- SnO2:W (P42/mnm, 4.17% of the Sn sublattice, [W] = 1.1×10²¹ cm⁻³), neutral dopants in a periodic supercell, undoped r2SCAN lattice parameters, without SOC: r²SCAN (remark: not checked against measurements; dopant states pin the Fermi level, so the carrier count is an estimate) calculated mean energy of the majority-spin W d level in the gap (above the valence band edge) 1.69 eV, calculated bottom of the majority-spin W d level in the gap (above the valence band edge) 1.68 eV, calculated top of the majority-spin W d level in the gap (above the valence band edge) 1.70 eV, filling of the majority-spin W d level in the gap 100 %, share on W of the majority-spin W d level in the gap 71 %
- reaction of the F⁻ anion with Sn(OH)3–OSn(OH)3 (model compound for SnO2) that cleaves the Sn–O linkage in water, 3 further explicit waters, etchant at 1 mol/L, a second alternative to the lowest path found, a path on which the metal first binds the new group: LC-ωPBE-D3(BJ)/SMD//B3LYP-D4 (remark: this method missed its lab check; the metal has fewer neighbors than in many solids, so may react far more easily than its film; the metal may hold too few waters; ωB97M-V's barriers on metals are below measured ones; forms with a further bridge, which can be much lower, were left out) Gibbs energy barrier at 25 °C (largest rise from the reactants or any minimum reached first) 50.6 kJ/mol
- CoSi2(111) without adsorbates, its outer trilayer consisting of one Co plane between two Si planes, surface Si atom (bonded to 3 Co and 3 Si, and to N of the adsorbate; 0.1 Å below the adsorbate-free surface's top heavy atom) beside intact adsorbed NH3, coverage = 0.91/nm2: RPBE ΔSCF on r²SCAN+rVV10 geometries (remark: its lab check passed, but had no case like this) core-level Si 2p3/2 binding energy (from the Fermi level, calibrated to one measured line) 99.65 eV, core-level Si 2p3/2 binding-energy shift (relative to the substrate's own line) 0.15 eV
- Si32C16O48H32 model of organosilicate glass (SiCOH) in which one bridge in four is CH2, reaction Si-C + H2 → Si-H + H-C of one molecule with one Si-C bond, min. found across such bonds: r²SCAN on r²SCAN+rVV10 geometries (remark: barely checked against measurements; the glass is a bond-switching model; probably about 0.2 eV too low, to judge by coupled cluster on molecules) transition-state energy (relative to the free gas and the empty glass) 2.67 eV